When AgAl2Te3Br (Cm) is calculated with DFT-HSE06, the calculated bandgap is 2.1 eV.

When Cr3F9Rb (#191) is calculated with DFT-HSE06, the calculated bandgap is 0.0 eV.